HoIrSi₃ (I4mm) by DFT-r2SCAN => bulk modulus 141 GPa
SiP2O7 (P63/m) by DFT-r2SCAN => bulk modulus 95 GPa
ZrNb₃O₆ (R3̄) by DFT-r2SCAN => bulk modulus 147 GPa
Y4Co4Ga (C2/m) by DFT-r2SCAN => bulk modulus 79 GPa
BaPt (P6₃/mmc) by DFT-PBEsol => bulk modulus 58 GPa
YMnFeO₅ (Pbam) by r2SCAN+U => bulk modulus 183 GPa
MnZn₂ (I4₁/amd) by DFT-r2SCAN => bulk modulus 88 GPa
Eu₂SiO₄ (P2₁/c) by DFT-r2SCAN => bulk modulus 96 GPa